| Compound | Space group | Functional | Result |
|---|---|---|---|
| Hf5Pt3 | P-4m2 | HSE12s | computed band-gap energy 0.00 eV |
| indium aluminum phosphide InAlP$_2$ | P3m1, No. 156 | SCAN | volume per atom 22.8 Å³ per atom |